| Compound | Symmetry | Theory | Minimum vertical QP gap in eigenvalue-only self-consistent GW with fixed W (evGW0) [eV] |
|---|---|---|---|
| LiBiS2 | C2/m | evGW0 from PBE | 1.45 |
| BaTeI | #14 | evGW0 from r²SCAN | 2.12 |